At the HSE06@PBE level, a sheet of InGaS$_{2}$ (space group R3m) (2 monolayers) (remark: doubtful) shows an E$_{vac}$ − E$_{CBM}$ of 4.62 eV. According to PW91, a Br substitutional on Te (6-fold site) in a sheet of Sb$_{2}$Te$_{3}$ (Br doping level: 8.33%) (remark: doubtful: the moment doesn't fit the electron count, so bands are partly filled on this k-mesh) has a net spin magnetic moment per cell of 0.519 Bohr magnetons and a largest local magnetic moment (spin contribution) of 0.021 Bohr magnetons. At the HSE06@PBE level, the (010) surface of Al4As3Sb (space group Cm) (8.3 Å film) shows a calculated bandgap of 1.67 eV. According to DFT-PBEsol, Cs2Pb2BrCl5 (space group I4/mmm) has an E$_{f}$ of -1.52 eV/atom. According to MACE-MPA-0 (machine-learned potential), AlGa$_{7}$N$_{8}$ (space group P3m1) has an average volume per atom of 11.6 A^3/atom. At the PET-MAD-S 1.6+D3(BJ) (machine-learned potential) level, BiSbSe$_{3}$ (space group R3m) (remark: without LO-TO splitting) shows a highest Γ-point phonon frequency of 203 cm^-1. According to PET-OMat-S (machine-learned potential), a neutral missing W atom in HfW$_{2}$Ti$_{5}$C$_{8}$ (space group C2/m) (supercell size: 32 atoms, reference: pure elements) has a defect formation energy of 3.90 eV. According to DFT-PBEsol, a (10-10) film of CaMg$_{2}$ (thickness ≈ 11 Å, Sr substituted for the outermost Ca) (remark: doubtful) has a density of electronic states g(E) within roughly 0.2 eV on either side of the Fermi level of 0.841 states/eV per atom. According to SevenNet-0 (machine-learned potential), a neutral missing O atom (site 4 of 6) in Ga$_{3}$AlO$_{6}$ (space group Cm) (supercell size: 30 atoms, reference: pure elements) has a defect formation energy of 5.30 eV. At the PBE+D3(BJ) level, α-GaGeTe shows an average volume per atom of 27.6 A^3/atom. At the rev-vdW-DF2 level, a sheet of WSeTe (space group Imm2) (1 monolayer) shows a cleaving energy of 0.34 J m⁻². At the PBE+D3(BJ) level, a sheet of NbMoS$_{4}$ (space group Cm) (1 monolayer) shows an E$_{f}$ of -1.00 eV/atom. At the DFT-PBE level, a neutral O self-interstitial in Na$_{2}$SO$_{4}$ (V) (supercell of 28 atoms) shows a largest displacement of a host atom of 0.705 Å. According to DFT-PBEsol, an Al substitutional on Mn in Rb$_{2}$MnF$_{4}$ (space group Fmmm) (site fraction 1/4) has an a-axis length of 5.976 Å, a cell length b of 5.977 Å, a length of lattice vector c of 13.70 Å, an average nearest-neighbor distance at the 6-coordinate dopant site of 1.839 Å and a relative change in volume per atom of 0.423 %. According to DFT-r2SCAN, zinc-blende SiGe(110) (slab thickness 3.9 Å, H-passivated) has an E$_{vac}$ − E$_{CBM}$ of 2.70 eV. At the PET-OMAD-S (machine-learned potential) level, a neutral missing Ti atom in TiNbC$_{2}$ (space group R$\bar{3}$m) (supercell size: 28 atoms, reference: pure elements) shows a defect formation energy of 7.05 eV. At the DFT-PBEsol level, GeSiO$_{4}$(001) (space group P$\bar{4}$2$_{1}$m) (11.1-Å-thick slab) shows an E$_{vac}$ − E$_{CBM}$ of 5.50 eV. At the MACE-MPA-0 (machine-learned potential) level, Y2SSe2 (space group P-6m2) shows a Hill shear modulus of 15.49 GPa, an isotropic Young's modulus in the Voigt–Reuss–Hill (VRH) scheme of 41.91 GPa, an elastic stiffness constant C$_{11}$ of 88.47 GPa, an elastic stiffness constant C$_{12}$ of 67.06 GPa, an elastic stiffness constant C$_{13}$ of -1.47 GPa and an elastic stiffness constant C$_{33}$ of 124.1 GPa. At the PBE+D3(BJ) level, a sheet of 2H-TaS$_{2}$ (4 monolayers) shows an average nearest-neighbor distance of 2.467 Å, a distance between the outermost atomic planes of 20.76 Å and an average interlayer spacing of 5.873 Å. At the HSE06@PBE level, orthorhombic MgSiN$_{2}$(010) (16.2-Å-thick slab) shows an E$_{vac}$ − E$_{CBM}$ of 2.02 eV. According to DFT (LDA), the (100) surface of RuNiSi4 (space group C2/m) (18.8 Å film) (remark: doubtful: it includes the strain energy of another functional's geometry) has an E$_{surf}$ of 1.60 J m⁻². At the DFT (LDA) level, K$_{4}$ZnP$_{2}$(11$\bar{2}$0) (space group R$\bar{3}$m) (11.3-Å-thick slab) (remark: doubtful: it includes the strain energy of another functional's geometry) shows an E$_{surf}$ of 0.34 J m⁻². According to r2SCAN+SOC, Th$_{2}$Al(101) (space group I4/mcm) (6.7-Å-thick slab) has a density of electronic states g(E) within roughly 0.2 eV on either side of the Fermi level of 1.305 states/eV per atom. According to DFT-PBE, Li$_{2}$ClBr(110) (space group P4/mmm) (16.0-Å-thick slab) has an average nearest-neighbor distance of 2.575 Å, an extent of the slab's atomic coordinates along the surface normal of 13.79 Å and a shortest nearest-neighbor distance of 2.424 Å.